Calculations on Pd3Cu2Al [Cmmm] with r²SCAN yield an intensity reflection coefficient at 450 nm of 51 %, an intensity reflection coefficient at 550 nm of 59 %, an intensity reflection coefficient at 633 nm of 64 % and an intensity reflection coefficient at 650 nm of 65 %.
With r²SCAN, we obtain for Zr3InB [Pm-3m] an intensity reflection coefficient at 450 nm of 64 %, an intensity reflection coefficient at 550 nm of 51 %, an intensity reflection coefficient at 633 nm of 48 % and an intensity reflection coefficient at 650 nm of 48 %.
Calculations on Sr2PtAuIn4 [Amm2] with r²SCAN yield an intensity reflection coefficient at 450 nm of 57 %, an intensity reflection coefficient at 550 nm of 54 %, an intensity reflection coefficient at 633 nm of 50 % and an intensity reflection coefficient at 650 nm of 51 %.
Calculations on Y2Ni2Ag [P4/mbm] with r²SCAN yield an intensity reflection coefficient at 450 nm of 56 %, an intensity reflection coefficient at 550 nm of 61 %, an intensity reflection coefficient at 633 nm of 59 % and an intensity reflection coefficient at 650 nm of 59 %.
With r²SCAN, we obtain for NbCr2B4 [Immm] an intensity reflection coefficient at 450 nm of 46 %, an intensity reflection coefficient at 550 nm of 53 %, an intensity reflection coefficient at 633 nm of 54 % and an intensity reflection coefficient at 650 nm of 55 %.
Calculations on Sb3Te2S2 [C2/m] with r2SCAN+rVV10 yield an intensity reflection coefficient at 450 nm of 61 %, an intensity reflection coefficient at 550 nm of 54 %, an intensity reflection coefficient at 633 nm of 59 % and an intensity reflection coefficient at 650 nm of 59 %.
With r²SCAN, we obtain for Ta2WRh [P4/mmm] an intensity reflection coefficient at 450 nm of 61 %, an intensity reflection coefficient at 550 nm of 67 %, an intensity reflection coefficient at 633 nm of 66 % and an intensity reflection coefficient at 650 nm of 64 %.
With r²SCAN, we obtain for Ba2Pt6InGa [R-3m] an intensity reflection coefficient at 450 nm of 52 %, an intensity reflection coefficient at 550 nm of 50 %, an intensity reflection coefficient at 633 nm of 54 % and an intensity reflection coefficient at 650 nm of 55 %.
Calculations on ScZrF6 [Fm-3m] with r²SCAN yield an intensity reflection coefficient at 450 nm of 1 %, an intensity reflection coefficient at 550 nm of 0.0 %, an intensity reflection coefficient at 633 nm of 0.0 % and an intensity reflection coefficient at 650 nm of 0.0 %.
With r²SCAN, we obtain for CaCoZnGa2 [P4/mmm] an intensity reflection coefficient at 450 nm of 52 %, an intensity reflection coefficient at 550 nm of 48 %, an intensity reflection coefficient at 633 nm of 47 % and an intensity reflection coefficient at 650 nm of 47 %.
Calculations on Ti6CN2 [P4_2/mnm] with r²SCAN yield an intensity reflection coefficient at 450 nm of 46 %, an intensity reflection coefficient at 550 nm of 47 %, an intensity reflection coefficient at 633 nm of 47 % and an intensity reflection coefficient at 650 nm of 47 %.
Calculations on HfZrAl [P63/mmc] with r²SCAN yield an intensity reflection coefficient at 450 nm of 51 %, an intensity reflection coefficient at 550 nm of 51 %, an intensity reflection coefficient at 633 nm of 48 % and an intensity reflection coefficient at 650 nm of 48 %.